* Ni3AgCu2Bi2 (Pmm2): DFT (PBE) calculated density 10.57 g/cm^3, average nearest-neighbor distance 2.630 Å, unit-cell parameter a 4.240 Å, b lattice parameter 5.946 Å, c-axis length 5.168 Å, ⟨d⟩ from the Bi site to its 12 NNs 2.918 Å
* In5Al2N7 (C2), +0.8% biaxial strain in the (001) plane: DFT (PBEsol) unit-cell parameter a 10.85 Å, b lattice parameter 4.839 Å, c-axis length 7.506 Å, calculated density 6.171 g/cm^3, average nearest-neighbor distance 2.012 Å, minimum distance from In to its nearest neighbors 2.143 Å